compound & space group & system & theory & near-Fermi-level density of states (DOS, window half-width ≈ 0.2 eV) [states/eV per atom] & energy difference ΔE with respect to the unstrained lattice [meV/atom] & ⟨σ$_∥$⟩ (tension positive) [GPa] \\
\hline
Rh1 Ta5 & P4/mmm, no. 123 & under biaxial strain of +1% in the (001) plane & r2SCAN+SOC & 0.804 & 3.200 & 2.843 \\
Bi1 Co1 S1 & Pmn2$_1$, no. 31 & under biaxial strain of +2.25% in the (010) plane, other dimensions fixed & GGA-PBEsol & 0.483 & 14.26 & 5.445 \\